First-principles data

[PBE+U] Ba4FeVO8 [Cmmm]: volume = 15.5 Å³ per atom